At the r2SCAN-L level, CrGa (space group #221) shows a magnetic moment per atom of 0.00 μ_B/atom.

At the PBEsol level, Ti2WPt3 (space group #156) (at 12 GPa) shows a magnetic moment per atom of 0.06 μ_B/atom.